Calculated properties

Q: What does LDA give for ScSiGeTaO8 (I-4m2) (remark: doubtful: it includes the strain energy of another functional's geometry)?
A: The energy of mixing from ScSi2TaO8 and ScGe2TaO8 in the I-4m2 structure is 9.241 meV/atom.